Q: What does r2SCAN with HSE06 band edges give for interstitial oxygen in BaNb2O6 (Pbam, no. 55) (in the growth that favours it most)?
A: The formation energy with the Fermi level at midgap is 2.33 eV.